According to WC, Ni4SiGe3 (space group Pmn21) (+3% uniaxial strain along [001]) has an electronic density of states near the Fermi level (within about 0.4 eV) of 0.336 states/eV per atom.